Computed values

AlAs6In6Sb in R3m, #160
functional: GAM
remark: without LO-TO splitting
maximum zone-center phonon frequency (no LO-TO splitting): 328 1/cm

HfSiC2 in P63mc
functional: DFT-PBEsol
remark: without LO-TO splitting
maximum zone-center phonon frequency (no LO-TO splitting): 838 1/cm

AlCuRh2 in P4/mmm, #123
functional: SevenNet-l3i5 (machine-learned potential)
remark: without LO-TO splitting
maximum zone-center phonon frequency (no LO-TO splitting): 274 1/cm

CuScSe2 in C2/m, #12
functional: DFT-r2SCAN
remark: without LO-TO splitting
maximum zone-center phonon frequency (no LO-TO splitting): 269 1/cm

Cu3Mg2Sc in P4/mmm, #123
functional: MACE-MPA-0 (machine-learned potential)
remark: without LO-TO splitting
maximum zone-center phonon frequency (no LO-TO splitting): 245 1/cm

CaSn2 in P-3m1, +1.5% uniaxial strain along [11-20]
functional: DFT-r2SCAN
remark: without LO-TO splitting
maximum zone-center phonon frequency (no LO-TO splitting): 162 1/cm

GeC2N4 in Pn-3m
functional: DFT-PBEsol
remark: without LO-TO splitting
maximum zone-center phonon frequency (no LO-TO splitting): 2417 1/cm

InGeTe2 in R-3m
functional: BEEF-vdW
remark: without LO-TO splitting
maximum zone-center phonon frequency (no LO-TO splitting): 127 1/cm